We ran r²SCAN+rVV10 on CuNbSiSb in P2, monoclinic and found that its volume per atom is 18.6 Å^3/atom.

When Mn2FeWO6 in P1 is calculated with r²SCAN+U, the volume per atom is 11.4 Å^3/atom.